We ran r²SCAN-L on MgTiNi2 (space group Fm-3m) (at the lattice parameters of MgZrNi2) and found that its density of states within about 0.2 eV of the Fermi energy is 0.907 states/eV per atom, its mean Fermi speed is 3.633 10⁵ m/s and its highest spin moment of any atom is 0.005 μB. When BaPd2P4 (space group I4/mmm) is calculated with LAK, the theoretical E_g is 0.00 eV. When CuSn4 (space group Ccce) is calculated with rSCAN (remark: doubtful: it includes the strain energy of another functional's geometry), the E_form is 0.13 eV atom⁻¹. When Pt2Si (space group Fm-3m) is calculated with LDA, the lowest zone-center optical phonon frequency (negative if imaginary) is 166.2 cm⁻¹.